Computed values

With r²SCAN+rVV10, we obtain for Sc2CoSiGe (space group C2/m, no. 12) a density of states within about 0.2 eV of the Fermi level of 0.575 states/eV per atom. Calculations on a (100) film of WMo (about 8 Å thick) with HSE06 yield a theoretical band gap of 0.00 eV.